Computed values

formula  symmetry  functional  computed E_gap [eV]
orthorhombic CdCaBaSb2  Cmc21, #36  GW (G0W0 from r²SCAN)  1.07
Cs2Ac2PuO6  C2/m  HSE06 hybrid DFT  3.21
orthorhombic Al4La3  Immm, #71  r2SCAN meta-GGA  0.00
ScMg3Pt12  P4/mmm  r2SCAN meta-GGA  0.00
tetragonal CoNa3O2  P42/mnm, #136  HSE06 hybrid DFT  2.66
NaLiCl2  P4/mmm  r2SCAN meta-GGA  6.40
C11H13N5O4  P21  r²SCAN+rVV10  3.75
C30H28S2  P-1  HSE06 hybrid DFT  2.75
trigonal SnTlLiBr6  P-31c, #163  r²SCAN+rVV10  1.69
orthorhombic Zn5CoZr6  Immm, #71  r2SCAN meta-GGA  0.00
cubic Pd4Ag3SrO12  Im-3, #204  HSE06 hybrid DFT  0.00
cubic PtMgSr2O6  Fm-3m, #225  HSE06 hybrid DFT  0.67
tetragonal Ba2Br3Cl  P-4m2, #115  HSE06 hybrid DFT  5.89
C11H10AgN3O3  P2/c  r²SCAN+rVV10  2.85
rhombohedral Ga2CaAs2  R-3m, #166  GW (G0W0 from HSE06)  0.70
orthorhombic VNa2Br4  Cmmm, #65  HSE06 hybrid DFT  3.93
C8H10Cl2O4Pb2  P21/c  HSE06 hybrid DFT  4.94
monoclinic C3H2KN5O5  P21/c, #14  HSE06 hybrid DFT  3.07
monoclinic CoAgF5  C2/m, #12  HSE06 hybrid DFT  2.76
monoclinic C10H16AgF6N4P  C2/c, #15  HSE06 hybrid DFT  3.52
EuNiOSe  P4/nmm  HSE06 hybrid DFT  0.00
triclinic BaCuC2O6  P-1, #2  r2SCAN meta-GGA  1.66
monoclinic AuPd3Sr3  C2/m, #12  r2SCAN meta-GGA  0.00
Cu5O4(AsO4)2  P-1  HSE06 hybrid DFT  1.75
monoclinic Zn2CdK2S4  C2/m, #12  HSE06 hybrid DFT  2.92
rhombohedral PaCsSb2  R-3m, #166  HSE06 hybrid DFT  1.41
monoclinic PbZrP2O8  C2/m, #12  HSE06 hybrid DFT  5.73
orthorhombic FeRbF4  Pmmn, #59  r²SCAN+U  3.56
tetragonal AlGaZn6  P4/mmm, #123  r2SCAN meta-GGA  0.00
trigonal AlCu2Ba2F11  P32, #145  HSE06 hybrid DFT  5.19
Ti2N2S  P63/mmc  HSE06 hybrid DFT  0.33
triclinic Mn3OF5  P1, #1  HSE06 hybrid DFT  1.71